{"formula": "monoclinic zirconium(IV) oxide", "sg": "#14", "case": "(Sc(Zr)–Ge(Zr)) defect complex, charge 0, spin 1/2, about C1 symmetry, nucleus: Zr with 7 O at 2.04 to 2.29 Å, 6.73 Å from the atom with the most spin", "xc": "DD-PBE0 on HSE06 geometries", "remark": "a lower, rearranged state exists", "C_Q(⁹¹Zr) [MHz]": -24.5, "Voronoi spin population of the atom [electrons]": 0.000}
{"formula": "HfZrO4 (hafnium zirconate)", "sg": "#7", "case": "(Sr(Hf)–La(Zr)) defect complex, polar orthorhombic phase, Hf and Zr in alternate (001) planes, charge 0, spin 1/2, about C1 symmetry, nucleus: Zr with 7 O at 2.11 to 2.19 Å, 2.14 Å from the atom with the most spin", "xc": "PBEsol on HSE06 geometries", "remark": "the defect's images may have set the spin's place", "C_Q(⁹¹Zr) [MHz]": 8.72, "Voronoi spin population of the atom [electrons]": -0.005}